First-principles data

At the r2SCAN+rVV10 level, a free-standing (110) film of 8 cation layers cut from monoclinic (P21/c) Hf0.5Zr0.5O2 (Hf and Zr in alternate planes, bare) (remark: not checked against measurements) shows a bond length averaged over cation layer 1 counting inward from the surface with the higher vacuum level E_vac of 2.070 Å, a bond length averaged over cation layer 2 counting inward from the surface with the higher vacuum level E_vac of 2.129 Å, a bond length averaged over cation layer 3 counting inward from the surface with the higher vacuum level E_vac of 2.125 Å, a bond length averaged over cation layer 4 counting inward from the surface with the higher vacuum level E_vac of 2.131 Å, a bond length averaged over cation layer 5 counting inward from the surface with the higher vacuum level E_vac of 2.131 Å and a bond length averaged over cation layer 6 counting inward from the surface with the higher vacuum level E_vac of 2.125 Å. At the transition-state theory with Eckart tunneling on r2SCAN-D4//ωB97X-D3(BJ) level, the gas-phase reaction RuO4 + Si(OOH)(OSiH3)3 → RuO3(OOSi(OSiH3)3)(OH) (second reactant: a molecular model of a hydroperoxide; surface modeled: silica) (remark: not checked against measurements) shows a log₁₀[k∞(100 °C)/(cm³ molec⁻¹ s⁻¹)] of -24.6, a log₁₀[k∞(200 °C)/(cm³ molec⁻¹ s⁻¹)] of -22.8, a log₁₀[k∞(300 °C)/(cm³ molec⁻¹ s⁻¹)] of -21.5 and a log₁₀[k∞(400 °C)/(cm³ molec⁻¹ s⁻¹)] of -20.6.